{"compound": "Ra2LaOsO6", "space_group": "Fm-3m, No. 225", "system": "under biaxial strain of +3% in the (001) plane, other dimensions fixed", "method": "DFT (r2SCAN)", "mean distance to the nearest neighbour [Å]": 2.263, "shortest distance from Os to its first shell of neighbours [Å]": 1.988, "longest distance from Os to its first shell of neighbours [Å]": 2.017}